{"compound": "MgLa7", "space_group": "#225", "system": "V(La)⁰ center (next to 10 La and 2 Mg), 32-site supercell, μ_Mg at the Mg-rich limit", "method": "DFT-r2SCAN", "E_form [eV]": 1.55}
{"compound": "Ga2GeO5", "space_group": "#58", "method": "r2SCAN+D3(BJ)-ATM", "E_f [eV atom⁻¹]": -1.99}